DFT results

Crystal & Space group & Case & Functional & Remark & Formation energy [eV] \\
\hline
In₄PAs₃ & Pm & neutral phosphorus-on-arsenic antisite defect (P_As) (site 3 of 3), 32-atom supercell, elemental reference states & HSE06 hybrid DFT & doubtful: it includes the strain energy of another functional's geometry & 0.1 \\
Hg₄Cd₂STe₅ & P3m1 & neutral tellurium vacancy defect (Vac_Te) (site 3 of 5), 36-atom supercell, elemental reference states & PET-OMat-S+D3(BJ) (machine-learned potential) & - & 2.3 \\
Ge₄Bi₃InTe₁₀ & Pm & neutral bismuth vacancy defect (Vac_Bi) (site 3 of 3), 36-atom supercell, elemental reference states & DFT-LDA & doubtful: it includes the strain energy of another functional's geometry & 1.2 \\
ZnSn₂Mg₃O₆ & Pm & neutral tin vacancy defect (Vac_Sn) (site 1 of 2), 24-atom supercell, elemental reference states & rev-vdW-DF2 & doubtful: it includes the strain energy of another functional's geometry & 1.9 \\
GaAlSe3 & - & neutral Al-on-Ga antisite in a sheet, 60-atom cell, from the pure elements & r2SCAN meta-GGA & - & -0.8 \\
Ti₈C₃N₂ & C2/m & neutral carbon-on-nitrogen antisite defect (C_N), 26-atom supercell, elemental reference states & r²SCAN+rVV10 & - & 2.1 \\
Hg₂Cd₅Se₇ & P1 & neutral mercury self-interstitial (Hgᵢ), 28-atom supercell, elemental reference states & r²SCAN+D4 & - & 2.0 \\
Hf₆CN₅ & P2/m & neutral carbon-on-nitrogen antisite defect (C_N) (site 3 of 3), 24-atom supercell, elemental reference states & DFT-LDA & doubtful: it includes the strain energy of another functional's geometry & 2.0 \\
ScMo2Fe9 & R-3m & neutral Sc-on-Mo antisite, 36-atom cell, from the pure elements & DFT (PBEsol) & - & -0.6 \\
NiSnTe4 & P2/m & neutral Te vacancy (next to 2 Ni), 24-atom cell, from the pure elements & GAM & doubtful: it includes the strain energy of another functional's geometry & -0.7 \\
CuIrGeS4 & Imma & neutral H interstitial, 28-atom cell, from the pure elements & mBEEF & doubtful: it includes the strain energy of another functional's geometry & 1.6 \\
Hf2Sn3S10 & P-3m1 & neutral Hf vacancy, 45-atom cell, from the pure elements & HSE06+D3(BJ) & doubtful: it includes the strain energy of another functional's geometry & 7.8 \\
CdTlSbBr₆ & P312 & neutral bromine vacancy defect (Vac_Br), 27-atom supercell, elemental reference states & DFT (PBEsol) & - & 2.4 \\
MoBr₃ & Pmmn & neutral bromine vacancy defect (Vac_Br) (site 3 of 4), bromine-rich, 32 atoms/cell & rVV10 & - & 3.1 \\
Mn₂TiSb & Fm3̄m & neutral antimony vacancy defect (Vac_Sb), 32-atom supercell, elemental reference states & PET-OMat-S (machine-learned potential) & - & 4.0 \\
SnCdO₂ & P1 & neutral oxygen vacancy defect (Vac_O) (next to 3 Cd and 1 Sn), 24-atom supercell, elemental reference states & r²SCAN+D3(BJ) & - & 3.8 \\
Cu₂PdPt₈ & P1̄ & neutral boron in an interstitial position (Bᵢ), 33-atom supercell, elemental reference states & HSE06 hybrid DFT & doubtful: it includes the strain energy of another functional's geometry & -0.7 \\
Na2ThF6 & P321 & neutral Na vacancy, 27-atom cell, from the pure elements & HSE06 hybrid DFT & doubtful: it includes the strain energy of another functional's geometry & 7.9 \\
Sn₂TiZr₂Se₁₀ & P3m1 & neutral titanium-on-zirconium antisite defect (Ti_Zr) (site 2 of 2), 45-atom supercell, elemental reference states & r²SCAN+rVV10+SOC & doubtful: it includes the strain energy of another functional's geometry & 1.0 \\
NbHf₂TiO₈ & Cmmm & neutral oxygen vacancy defect (Vac_O) (next to 2 Hf and 1 Nb), 24-atom supercell, elemental reference states & r²SCAN+D3(BJ) & doubtful: it includes the strain energy of another functional's geometry & 7.2 \\
PtRb₂As₂ & C2/c & neutral platinum self-interstitial (Ptᵢ), 30-atom supercell, elemental reference states & DFT (PBEsol) & - & 1.0 \\
La4IrSe2S & P2/m & neutral Se-on-S antisite, 32-atom cell, from the pure elements & PET-MAD-S 1.6 (machine-learned potential) & - & 0.4 \\
AlPtMo₆ & P4̄m2 & neutral platinum vacancy defect (Vac_Pt), 32-atom supercell, elemental reference states & DFT (PBEsol) & - & 3.6 \\
Zn₅MgO₆ & P2 & neutral zinc vacancy defect (Vac_Zn) (site 3 of 3), 24-atom supercell, elemental reference states & DFT (PBEsol) & doubtful: it relaxed to a cell whose proportions differ from the given one's by over 8% & 5.6 \\